## gaseous TiCp(OH)3⁻, doublet, anion of: (cyclopentadienyl)trihydroxotitanium
ωB97X-D3(BJ) results
Hirshfeld atomic charge of Ti: 0.35 e
Hirshfeld charge of the cyclopentadienyl ligand: -0.34 e
algebraically smallest sum of Hirshfeld atomic charges over one hydroxo ligand: -0.36 e
max. Hirshfeld charge per OH ligand: -0.30 e
Hirshfeld ρs(Ti): 0.88
total Hirshfeld spin population of the C5H5 fragment: 0.05

## gaseous TiCp2Me⁺, singlet, cation of: bis(cyclopentadienyl)(methyl)titanium
ωB97X-D3(BJ) results
Hirshfeld atomic charge of Ti: 0.47 e
partial charge per Cp ligand (Hirshfeld): 0.29 e
Hirshfeld partial charge on the methyl (Me) ligand: -0.05 e

## gaseous TiF4(CO)⁻, doublet, anion of: carbonyltetrafluorotitanium
ωB97X-D3(BJ) results
Hirshfeld atomic charge of Ti: 0.40 e
lowest Hirshfeld (stockholder) charge at any one fluorine centre: -0.37 e
maximum Hirshfeld atomic charge q_max(F): -0.36 e
net Hirshfeld charge on coordinated CO: 0.05 e
Hirshfeld ρs(Ti): 0.90
lowest integrated spin density on a single F atom (Hirshfeld partitioning): 0.02

## gaseous TiF4(NMe3)⁻, doublet, anion of: tetrafluoro(trimethylamine)titanium
ωB97X-D3(BJ) results
Hirshfeld atomic charge of Ti: 0.39 e
lowest Hirshfeld (stockholder) charge at any one fluorine centre: -0.39 e
maximum Hirshfeld atomic charge q_max(F): -0.34 e
Hirshfeld charge on the trimethylamine ligand: 0.03 e
Hirshfeld ρs(Ti): 0.89
lowest integrated spin density on a single F atom (Hirshfeld partitioning): 0.01

## gaseous TiCp2Me2⁻, doublet, anion of: bis(cyclopentadienyl)dimethyltitanium
ωB97X-D3(BJ) results
Hirshfeld atomic charge of Ti: 0.26 e
least positive Hirshfeld charge on one cyclopentadienyl ligand: -0.30 e
most positive Hirshfeld charge on one cyclopentadienyl ligand: -0.29 e
Hirshfeld charge on each CH3 ligand: -0.34 e
Hirshfeld ρs(Ti): 0.84
Hirshfeld spin population on each cyclopentadienyl ligand: 0.06

## gaseous TiCl(OMe)3, name: chlorotrimethoxotitanium
ωB97X-D3(BJ) results
Hirshfeld atomic charge of Ti: 0.60 e
Hirshfeld atomic charge of Cl: -0.24 e
charge on each OCH3 ligand (Hirshfeld): -0.12 e

## gaseous TiO(OH), name: hydroxooxotitanium
ωB97X-D3(BJ) results
Hirshfeld atomic charge of Ti: 0.77 e
Hirshfeld atomic charge of the terminal O on the Ti centre: -0.49 e
sum of Hirshfeld atomic charges over the OH ligand: -0.28 e
Hirshfeld ρs(Ti): 1.02
integrated spin density on the monoatomic O ligand of the central Ti (Hirshfeld partitioning): -0.04
Hirshfeld spin population of the OH ligand: 0.01

## gaseous Ti(CF3)(OMe)3⁺, doublet, cation of: trimethoxo(trifluoromethyl)titanium
ωB97X-D3(BJ) results
Hirshfeld atomic charge of Ti: 0.73 e
Hirshfeld partial charge of the trifluoromethyl (CF₃) ligand: 0.32 e
charge on each OCH3 ligand (Hirshfeld): -0.02 e
Hirshfeld ρs(Ti): 0.18
Hirshfeld spin density on the CF3 group: 0.82
Hirshfeld spin population per methoxide ligand: 0

## gaseous TiCp2Me, name: bis(cyclopentadienyl)(methyl)titanium
ωB97X-D3(BJ) results
Hirshfeld atomic charge of Ti: 0.30 e
partial charge per Cp ligand (Hirshfeld): -0.03 e
Hirshfeld partial charge on the methyl (Me) ligand: -0.24 e
Hirshfeld ρs(Ti): 0.89
Hirshfeld spin population on each cyclopentadienyl ligand: 0.06
integrated Hirshfeld spin density on the methyl group: 0.00

## gaseous Ti(SH)2, name: bis(sulfanyl)titanium
ωB97X-D3(BJ) results
Hirshfeld atomic charge of Ti: 0.42 e
Hirshfeld charge on each SH ligand: -0.21 e
Hirshfeld ρs(Ti): 1.95
Hirshfeld spin population on each sulfanyl ligand: 0.03

## gaseous TiCl3(OiPr), name: trichloro(isopropoxo)titanium
ωB97X-D3(BJ) results
Hirshfeld atomic charge of Ti: 0.47 e
Hirshfeld charge on each Cl atom: -0.16 e
Hirshfeld partial charge of the isopropoxo ligand: 0.00 e

## gaseous TiF(NH2)⁻, doublet, anion of: amidofluorotitanium
ωB97X-D3(BJ) results
Hirshfeld atomic charge of Ti: -0.29 e
Hirshfeld atomic charge of F: -0.37 e
Hirshfeld partial charge on the amido ligand: -0.34 e
Hirshfeld ρs(Ti): 1.02
Hirshfeld ρs(F): 0.00
Hirshfeld-integrated spin density on the amide (NH2) ligand: -0.02

## gaseous TiMeF2, name: difluoro(methyl)titanium
ωB97X-D3(BJ) results
Hirshfeld atomic charge of Ti: 0.70 e
Hirshfeld partial charge on the methyl (Me) ligand: -0.16 e
Hirshfeld charge on each F atom: -0.27 e
Hirshfeld ρs(Ti): 0.99
integrated Hirshfeld spin density on the methyl group: 0.00
Hirshfeld spin population ρ_spin of each F: 0.00

## gaseous TiCl3(StBu)⁺, doublet, cation of: (tert-butanethiolato)trichlorotitanium
ωB97X-D3(BJ) results
remark: the ion is at best metastable
Hirshfeld atomic charge of Ti: 0.46 e
Hirshfeld charge on each Cl atom: -0.01 e
Hirshfeld charge on the tert-butanethiolato ligand: 0.57 e
Hirshfeld ρs(Ti): 0.02
Hirshfeld spin population ρ_spin of each Cl: 0.03
Hirshfeld spin population on the tert-butanethiolato ligand: 0.93

## gaseous TiO(OH)2⁻, doublet, anion of: dihydroxooxotitanium
ωB97X-D3(BJ) results
Hirshfeld atomic charge of Ti: 0.28 e
Hirshfeld atomic charge of the terminal O on the Ti centre: -0.59 e
Hirshfeld group charge of each hydroxido ligand: -0.34 e
Hirshfeld ρs(Ti): 0.98
integrated spin density on the monoatomic O ligand of the central Ti (Hirshfeld partitioning): -0.01
spin population on each coordinated hydroxide from Hirshfeld analysis: 0.01

## gaseous TiCl⁻, triplet, anion of: titanium monochloride
ωB97X-D3(BJ) results
Hirshfeld atomic charge of Ti: -0.56 e
Hirshfeld atomic charge of Cl: -0.43 e
Hirshfeld ρs(Ti): 1.96
Hirshfeld ρs(Cl): 0.04

## gaseous TiCp(OH)3, name: (cyclopentadienyl)trihydroxotitanium
ωB97X-D3(BJ) results
Hirshfeld atomic charge of Ti: 0.53 e
Hirshfeld charge of the cyclopentadienyl ligand: 0.05 e
algebraically smallest sum of Hirshfeld atomic charges over one hydroxo ligand: -0.21 e
max. Hirshfeld charge per OH ligand: -0.19 e

## gaseous TiCp2Me2⁺, doublet, cation of: bis(cyclopentadienyl)dimethyltitanium
ωB97X-D3(BJ) results
Hirshfeld atomic charge of Ti: 0.39 e
least positive Hirshfeld charge on one cyclopentadienyl ligand: 0.24 e
most positive Hirshfeld charge on one cyclopentadienyl ligand: 0.25 e
minimum Hirshfeld partial charge on any one CH3 ligand: -0.11 e
most positive Hirshfeld partial charge among the CH3 ligands: 0.23 e
Hirshfeld ρs(Ti): 0.21

## gaseous TiMeCl3, name: trichloro(methyl)titanium
ωB97X-D3(BJ) results
Hirshfeld atomic charge of Ti: 0.45 e
Hirshfeld partial charge on the methyl (Me) ligand: -0.05 e
Hirshfeld charge on each Cl atom: -0.13 e

## gaseous TiCl3(OPh)⁺, doublet, cation of: trichloro(phenoxo)titanium
ωB97X-D3(BJ) results
Hirshfeld atomic charge of Ti: 0.53 e
lowest Hirshfeld (stockholder) charge at any one chlorine centre: -0.06 e
maximum Hirshfeld atomic charge q_max(Cl): -0.04 e
Hirshfeld charge on the phenoxo ligand: 0.60 e
Hirshfeld ρs(Ti): 0.01
lowest integrated spin density on a single Cl atom (Hirshfeld partitioning): 0.00

## gaseous TiCl(OH)2⁺, singlet, cation of: chlorodihydroxotitanium
ωB97X-D3(BJ) results
Hirshfeld atomic charge of Ti: 0.99 e
Hirshfeld atomic charge of Cl: 0.00 e
Hirshfeld group charge of each hydroxido ligand: 0.00 e

## gaseous Ti(NH2), name: amidotitanium
ωB97X-D3(BJ) results
Hirshfeld atomic charge of Ti: 0.24 e
Hirshfeld partial charge on the amido ligand: -0.24 e
Hirshfeld ρs(Ti): 2.95
Hirshfeld-integrated spin density on the amide (NH2) ligand: 0.06

## gaseous Ti(NMe2)(OH)2⁻, singlet, anion of: (dimethylamido)dihydroxotitanium
ωB97X-D3(BJ) results
remark: a ground state's spin is unsure
Hirshfeld atomic charge of Ti: 0.06 e
net Hirshfeld charge on the dimethylamide ligand: -0.36 e
Hirshfeld group charge of each hydroxido ligand: -0.35 e

## gaseous TiF(OH)⁺, doublet, cation of: fluoro(hydroxo)titanium
ωB97X-D3(BJ) results
Hirshfeld atomic charge of Ti: 1.24 e
Hirshfeld atomic charge of F: -0.19 e
sum of Hirshfeld atomic charges over the OH ligand: -0.04 e
Hirshfeld ρs(Ti): 1.00
Hirshfeld ρs(F): 0.00
Hirshfeld spin population of the OH ligand: -0.01